Compound	Space group	Case	Method	Remark	Result	expt.
Mo<sub>2</sub>S<sub>3</sub>Se	Cm, No. 8	2D sheet, 1-layer-thick film	SCAN	doubtful	electron affinity 4.38 eV	-
C14 SrMg<sub>2</sub>	-	-	PBE+D3(BJ)	-	computed band gap 0.00 eV	-
Ba<sub>2</sub>RuNbO<sub>6</sub>	P4/mmm, No. 123	N<sub>O</sub> center (next to 2 Nb), 8.33% N-doped	PBE	-	lattice constant a 4.088 Å; lattice constant c 8.132 Å; mean distance from the doped site to its 2 nearest neighbours 1.978 Å; change in volume per atom -0.045 %	-
SnGe<sub>2</sub>SeTe<sub>2</sub> (11-20)	P3m1, No. 156	4.2 Å thin film	r2SCAN	-	electron affinity 3.91 eV	-
cubic zirconium(IV) carbide	-	-	PBEsol	-	bulk modulus 237 GPa	bulk modulus = 220 GPa (single crystal, 298 K)
In<sub>4</sub>NP<sub>3</sub> (11-20)	R3m, No. 160	6.1 Å thin film	PBEsol	-	electron affinity 4.39 eV	-
tantalum disulphide	R-3m, No. 166	2D sheet, number of layers: 5	WC	-	density of states at the Fermi level 0.465 states/eV per atom	-
Cd<sub>3</sub>Hg<sub>2</sub>Se<sub>2</sub>Te<sub>3</sub>	R3m, No. 160	P<sub>Te</sub> center (next to 3 Cd and 1 Hg), 11.1% P-doped	r2SCAN	-	lattice constant a 4.489 Å; lattice constant c 55.12 Å; mean distance from the doped site to its 4 nearest neighbours 2.488 Å; change in volume per atom -2.545 %	-
nickel disilicide	Fm-3m, No. 225	Mn<sub>Ni</sub> center, 1/8 substitution	LDA	-	lattice constant a 5.339 Å; mean distance from the doped site to its 8 nearest neighbours 2.272 Å; change in volume per atom -1.067 %	-
Zn<sub>2</sub>SeTe	R3m, No. 160	neutral Vac<sub>Se</sub> center, 28-atom simulation cell	r2SCAN	-	computed widest gap near the Fermi level 1.530 eV; computed gap between filled and empty levels 1.530 eV	undoped ZnSe0.5Te0.5 (alloy, F-43m): band gap = 2.3 eV
InGaSe<sub>3</sub>	R3m, No. 160	-	r2SCAN+rVV10	-	volume 25.5 Å³/atom	-
Fe7Co4Ni3	P4/mmm	-	vdW-DF-cx	-	density of states within about 0.4 eV of the Fermi level 1.075 states/eV per atom; spin polarisation near the Fermi level -68.71 %; largest spin moment on one atom 2.685 μB	-
Sn<sub>3</sub>GeO<sub>8</sub>	Immm, No. 71	H<sub>O</sub> center (site 1 of 3), 1/16 substitution	r2SCAN	-	computed widest gap near the Fermi level 1.983 eV; computed gap between filled and empty levels 0.000 eV	-
alpha-Ti	P63/mmc	(10-10) surface, 10.1 Å film	LDA	doubtful: it includes the strain energy of another functional's geometry	surface energy 2.33 J/m2	Ti (P63/mmc): mean surface energy = 1.7 J/m²
YTh3P8	Pm	As substituting for P (site 7 of 8), 1 in 16	r2SCAN	-	density of states within about 0.4 eV of the Fermi level 0.368 states/eV per atom	-
Cu3Au-type Pd<sub>3</sub>Pb	-	-	LDA	doubtful	density of states within about 0.4 eV of the Fermi level 0.247 states/eV per atom	-